{"compound": "CdZnTe2", "space_group": "P3m1", "method": "r2SCAN+rVV10", "highest mode slope [cm-1/GPa]": 6.0, "highest mode Gruneisen parameter": 1.57, "least Gruneisen parameter of modes from 50 cm-1": 0.9, "bulk modulus [GPa]": 46}
{"compound": "CaZn2", "space_group": "Imma, #74", "method": "r²SCAN", "highest mode slope [cm-1/GPa]": 6.5, "highest mode Gruneisen parameter": 1.63, "least Gruneisen parameter of modes from 50 cm-1": 0.8, "bulk modulus [GPa]": 50}
{"compound": "B2 NiGa", "method": "r²SCAN", "highest mode slope [cm-1/GPa]": 3.0, "highest mode Gruneisen parameter": 2.47, "least Gruneisen parameter of modes from 50 cm-1": 2.47, "bulk modulus [GPa]": 177}
{"compound": "SrHfO3", "space_group": "Pnma, #62", "method": "r²SCAN", "highest mode slope [cm-1/GPa]": 5.5, "highest mode Gruneisen parameter": 1.12, "least Gruneisen parameter of modes from 50 cm-1": 0.33, "bulk modulus [GPa]": 167}
{"compound": "ZnMnF5", "space_group": "C2/c", "method": "r2SCAN+U", "highest mode slope [cm-1/GPa]": 5.9, "highest mode Gruneisen parameter": 0.59, "least Gruneisen parameter of modes from 50 cm-1": -4.2, "bulk modulus [GPa]": 64}
{"compound": "FeGa3", "space_group": "P42/mnm, #136", "method": "r²SCAN", "highest mode slope [cm-1/GPa]": 4.6, "highest mode Gruneisen parameter": 1.57, "least Gruneisen parameter of modes from 50 cm-1": -0.7, "bulk modulus [GPa]": 117}
{"compound": "Ba2DySbO6", "space_group": "Fm-3m", "method": "r²SCAN", "highest mode slope [cm-1/GPa]": 8.0, "highest mode Gruneisen parameter": 1.54, "least Gruneisen parameter of modes from 50 cm-1": 0.37, "bulk modulus [GPa]": 147}
{"compound": "ZrTiN2", "space_group": "P4/mmm, #123", "method": "r²SCAN", "highest mode slope [cm-1/GPa]": 3.8, "highest mode Gruneisen parameter": 1.80, "least Gruneisen parameter of modes from 50 cm-1": 1.39, "bulk modulus [GPa]": 271}
{"compound": "YBi2Cu2O4Se2", "space_group": "I4/mmm, #139", "method": "r2SCAN+rVV10", "highest mode slope [cm-1/GPa]": 4.7, "highest mode Gruneisen parameter": 0.62, "least Gruneisen parameter of modes from 50 cm-1": 0.48, "bulk modulus [GPa]": 72}
{"compound": "M-type GdTaO4", "method": "r²SCAN", "highest mode slope [cm-1/GPa]": 2.8, "highest mode Gruneisen parameter": 0.54, "least Gruneisen parameter of modes from 50 cm-1": 0.2, "bulk modulus [GPa]": 156}
{"compound": "B8 AlP", "method": "r²SCAN", "highest mode slope [cm-1/GPa]": 4.4, "highest mode Gruneisen parameter": 1.08, "least Gruneisen parameter of modes from 50 cm-1": 1.08, "bulk modulus [GPa]": 113, "measured": "AlP (F-43m): bulk modulus = 95 GPa"}
{"compound": "Cd3ZnS4", "space_group": "P-43m, #215", "method": "r²SCAN", "highest mode slope [cm-1/GPa]": 6.6, "highest mode Gruneisen parameter": 1.43, "least Gruneisen parameter of modes from 50 cm-1": -2.2, "bulk modulus [GPa]": 65}
{"compound": "ZrCuSiAs-type LaMnAsO", "method": "r²SCAN", "highest mode slope [cm-1/GPa]": 3.8, "highest mode Gruneisen parameter": 0.63, "least Gruneisen parameter of modes from 50 cm-1": 0.5, "bulk modulus [GPa]": 72}
{"compound": "monoclinic BiScO3", "method": "r²SCAN", "highest mode slope [cm-1/GPa]": 7.1, "highest mode Gruneisen parameter": 1.02, "least Gruneisen parameter of modes from 50 cm-1": -3.5, "bulk modulus [GPa]": 95}
{"compound": "CaBe2N2", "space_group": "I4/mcm, #140", "method": "r²SCAN", "highest mode slope [cm-1/GPa]": 8.3, "highest mode Gruneisen parameter": 0.74, "least Gruneisen parameter of modes from 50 cm-1": -0.34, "bulk modulus [GPa]": 99}
{"compound": "Zr5Sb4", "space_group": "P63/mcm, #193", "method": "r²SCAN", "highest mode slope [cm-1/GPa]": 3.9, "highest mode Gruneisen parameter": 1.73, "least Gruneisen parameter of modes from 50 cm-1": 1.0, "bulk modulus [GPa]": 113}